Simulation summary

In substituting for Nb in Nb3Te (space group Pm-3n) (1 in 24) was studied in r²SCAN+SOC, where its substitutional energy equals 2.34 eV.

Within DFT (PBEsol), silicon incorporated on the carbon sublattice (site 3 of 3) in Y4C5 (space group Pbam, no. 55) (1 in 20) is found to have a substitutional energy of 1.70 eV.

Within HSE06 hybrid DFT, cadmium incorporated on the antimony sublattice in AuSbS2 (space group P-1, no. 2) (1 in 8) (remark: doubtful: it includes the strain energy of another functional's geometry) is found to have a substitutional energy of 0.81 eV.

Within HSE06 hybrid DFT, lanthanum incorporated on the strontium sublattice in VSr2PO7 (space group Cm, no. 8) (1 in 6) is found to have a substitutional energy of -0.89 eV.